compound & symmetry & method & atomic volume [Å³ per atom] \\
\hline
Ta2Sn2S7Se & P3m1 & rVV10 & 22 \\